Simulation summary

Formula & Symmetry & Functional & Result \\
\hline
AsOF & P2$_{1}$, no. 4 & r²SCAN and r²SCAN+rVV10 & ion-clamped dielectric constant 2.88; ionic dielectric constant ε$_{ion}$ 2.27; refractive index n 1.70; birefringence δ 0.156; sub-bandgap reflectance 0.067; electronic polarizability α$_{e}$ 4.40 Å³ per formula unit \\
AuPdF$_{6}$ & P2$_{1}$/c, no. 14 & r²SCAN+rVV10 & average self-force constant of Pd 706 N/m; average self-force constant of Au 231 N/m; average self-force constant of F 136 N/m \\